gas-phase dissociative electron attachment e⁻ + PdMe → Pd + CH3⁻
functional: r2SCAN-D4//ωB97X-D3(BJ)
remark: not checked against measurements
0 K thermochemical threshold energy: 2.23 eV

N on O's site in amorphous In-Ga oxide (In:Ga = 2:1), at an O site originally bonded to Ga at 1.85 Å, In at 2.07 Å, In at 2.11 Å, Fermi level at the conduction band minimum, against ½N2 and ½O2
functional: HISS
remark: a learned potential made the glass; not checked against measurements, and a related check on crystals missed; one site in one model; may include the glass's own relaxation
E_form, charge state +1: 6.60 eV
E_form, charge state -1: 3.98 eV

O-doped wurtzite Al0.75Sc0.25N with O on 6.25% of anion sites and charge-compensating vacancies on 2.08% of cation sites, (0001) film, -3% biaxial strain, one Al35Sc12N45O3 SQS
functional: r2SCAN+rVV10
effective coordination number (ECN) of Al: 4.0
average first-shell bond length of Al: 1.872 angstrom
effective coordination number (ECN) of Sc: 4.0
average first-shell bond length of Sc: 2.046 angstrom
effective coordination number (ECN) of N: 3.8
average first-shell bond length of N: 1.902 angstrom

HfZrO4 (space group Pc), Ag on Hf's site, polar orthorhombic phase, Hf and Zr in alternate (001) planes, charge -3, atom: Hf with 7 O at 1.95 to 2.27 Å, 3.7 Å from the defect
functional: HSE06 ΔSCF on r2SCAN geometries
remark: such values missed their lab check, which had only other elements; the frozen core may make Hf's shifts 10 to 20% too large
Hf 4f BE shift vs. pristine crystal: -0.66 eV

V–O bond cleavage in VO(OH)2-OVO(OH)2 (a cluster model of V2O5) by H3PO4 in aqueous solution, 1 M etchant, 3 more waters treated explicitly, bond from the metal to the incoming group forms first
functional: LC-ωPBE-D3(BJ)/SMD//B3LYP-D4
remark: this method missed its lab check; includes the metal's uptake of water; the metal may hold too few waters; forms with a further bridge, which can be much lower, were left out
G(reactant complex) − G(separated reactants) at 25 °C: 32.6 kJ/mol
activation free energy from the separated reactants to the first transition state (V–O bond formation) at 25 °C: 40.0 kJ/mol
free-energy difference at 25 °C (first intermediate, with the bond intact and a non-water entering group attached to the metal, minus separated reactants): -0.8 kJ/mol
Gibbs free energy change at 25 °C from the separated reactants to the second intermediate, with the bond intact and a new non-water ligand on the metal center: 33.6 kJ/mol
free energy of the third transition state (V-O bond breaking) with respect to the isolated reactants at 25 °C: 44.8 kJ/mol
G_rel of the product complex (25 °C, reference: infinitely separated reactants): 27.5 kJ/mol

CaMgSi2O6 (amorphous), reaction Si-O + H2O → Si-OH + H-O of one molecule with one Si-O bond, 3 typical bonds, averaged
functional: r2SCAN on r2SCAN+rVV10 geometries
remark: barely checked against measurements; a learned potential made the glass; probably about 0.2 eV too low, to judge by coupled cluster on molecules; the search is unsure in glasses with a metal; at some sites the attacked bond doesn't fully break; includes the molecule's move from another atom, where it may react more easily; at some sites a higher saddle may lie on the way
ETS − E(lowest state of the molecule beside the bond): 1.32 eV

rutile TiO2 with 2 In for Ti and 1 O vacancy in 8 formula units, lowest arrangement found, stress-free, space group Imm2, the ideal rutile cell's axes a ≤ b
functional: r2SCAN+rVV10
remark: this method missed its lab check; undoped rutile TiO2 comes out much too soft
soft TO mode frequency for E ∥ a: 219 cm-1
frequency of the soft mode polarized along b: 219 cm-1
frequency of the soft mode polarized along c: 146 cm-1
fraction of the a-axis ionic permittivity due to the soft mode: 0.41
ratio of the soft-mode dielectric strength to the ionic permittivity along b: 0.41
relative contribution of the soft mode to the lattice dielectric constant along c: 0.12

amorphous SiO2 with 4.1 OH per nm², reaction Ru(tmm)(CO)3 → Ru(tmm)(CO)2* + CO (Ru(tmm)(CO)3 = tricarbonyl(trimethylenemethane)ruthenium) at a full inhibitor layer of 1,2,4-triazole (bound by triazole + OH* → C2H2N3* + H2O; 3.4 per nm²), less one molecule per cell,, 1.45 nm² cell, gas at 10 Pa
functional: transition-state theory on HSE06-D3(BJ)//r2SCAN+rVV10
remark: not checked against measurements; one patch of a glass that a learned potential made; the slab has a lower form; with estimated vibrations
log10(net TOF / s⁻¹) at 150 °C, without competing reactions: -17.4
log10(net TOF / s⁻¹) at 250 °C, without competing reactions: -14.4
log10(net TOF / s⁻¹) at 350 °C, without competing reactions: -12.4